DFT results

Formula  Space group  System  Method  Result
cubic La3Cu3Bi4  I-43d, cubic  point defect V(Cu)  r²SCAN+rVV10 with HSE06 band edges  transition level above valence band (0/-1) 0.01 eV; transition level below conduction band (0/-1) 0.52 eV
(0 0 1) monoclinic LaPt2Sn2 surface  P2_1/m, monoclinic  a half-occupied layer of La termination above Sn  r²SCAN  work function 2.71 eV